{"formula": "(100) YTaO4 surface", "sg": "No. 4", "case": "15.5 Å film", "xc": "PBE", "ionization energy [eV]": 6.8}
{"formula": "SrHfTaNbO8", "sg": "Cm", "xc": "PBEsol", "mean electron mass [m_e]": 1.34}
{"formula": "In3AsP2", "sg": "No. 99", "xc": "PBE", "volume [Å³/atom]": 23}
{"formula": "TaNbW2C4", "sg": "No. 156", "case": "neutral Nb-on-Ta antisite (Nb_Ta), 32-atom cell", "xc": "PBEsol", "density of states within about 0.4 eV of the Fermi level [states/eV per atom]": 0.355}
{"formula": "(110) YbH2 surface", "sg": "No. 62", "case": "7.4 Å film", "xc": "HSE06", "remark": "4f levels left out", "ionization energy [eV]": 5.2}
{"formula": "(100) ordered Mg0.2Zn0.8O surface", "sg": "No. 82", "case": "3.6 Å film", "xc": "PBEsol", "ionization energy [eV]": 6.4}
{"formula": "2H-MoSe2", "sg": "P63/mmc", "case": "Sb substituting for Mo, under +3% of biaxial strain in the (0001) plane, 1 in 8", "xc": "PBE+D3(BJ)", "substitution energy [eV]": 4.0}
{"formula": "CrWN2", "sg": "No. 25", "case": "Ta-for-W substitution (Ta_W), 25% Ta", "xc": "r2SCAN", "density of states within about 0.4 eV of the Fermi level [states/eV per atom]": 0.581}